Computed values

- CsCl-type RuSi (Pm-3m), electrons: HSE06 + spin-orbit coupling highest power factor over relaxation time (300 K) 6.0 ×10¹⁰ W/(m K² s), highest power factor over relaxation time (600 K) 13 ×10¹⁰ W/(m K² s), highest power factor over relaxation time (900 K) 14 ×10¹⁰ W/(m K² s)
- CaGeO12S3 (R3c): r2SCAN meta-GGA largest longitudinal e 0.25 C/m², largest longitudinal d 3.5 pC/N, largest shear d 3.7 pC/N, size of hydrostatic d 2.4 pC/N, largest longitudinal g 60.0 mV m/N, largest thickness coupling k2 1.2 %